B3LYP run on BaNd2ZnO5 (I4/mcm) (remark: 4f levels left out) finished: calculated Eg^dir = 5.15 eV
PBE0 run on rhombohedral SbI3 (R-3), on the r2SCAN+rVV10 structure finished: calculated Eg^dir = 3.25 eV [expt.: band gap 2.2 eV]
G0W0 from r2SCAN, plus r2SCAN's shift by spin-orbit coupling run on monoclinic thallium gallium diselenide, at the r2SCAN+rVV10 geometry finished: calculated Eg^dir = 2.16 eV
r2SCAN0 run on alpha-alumina (R-3c), using the r²SCAN-relaxed structure finished: calculated Eg^dir = 9.45 eV [expt.: band gap 8.7 eV (α, single crystal)]
HSE06 run on K3Ta2AsS11 (Cc), using the r²SCAN-relaxed structure finished: calculated Eg^dir = 2.86 eV [expt.: optical gap 2.21 eV (powder, electronic absorption spectroscopy)]
HSE06, corrected for spin-orbit coupling run on BSb (F-43m) finished: calculated Eg^dir = 3.14 eV
r2SCANh run on Pb2(VO)3(SeO3)5 (Pnma), r2SCAN+U relaxed structure finished: calculated Eg^dir = 3.17 eV
B3LYP run on Li2ZnSnSe4 (Pc), on the r2SCAN structure finished: calculated Eg^dir = 2.86 eV [expt.: band gap 1.87 eV (monoclinic)]
HSE06+D3 run on ruthenium sesquisilicide (Pbcn) finished: calculated Eg^dir = 1.12 eV [expt.: band gap 1.04 eV (orthorhombic, single crystal, from electrical measurements)]
r²SCAN run on zircon-type YAsO4 (I41/amd) finished: calculated Eg^dir = 4.77 eV
HSEsol run on B1 calcium telluride finished: calculated Eg^dir = 3.43 eV
G0W0 from HSE06 run on Rb3Nb2AsSe11 (Cc), on the r2SCAN+rVV10 structure finished: calculated Eg^dir = 2.63 eV